| Formula | Case | Functional | Valence band maximum below the vacuum level [eV] |
|---|---|---|---|
| Mg2Al2S2Se3 | neutral Se vacancy (3-fold site) in a sheet, 36-atom cell | HSE06 hybrid DFT | 5.32 |
| HfAg₂Cl₆ | zinc-on-silver substitution (Zn_Ag) in a sheet, substitution level 1/8 | HISS | 4.29 |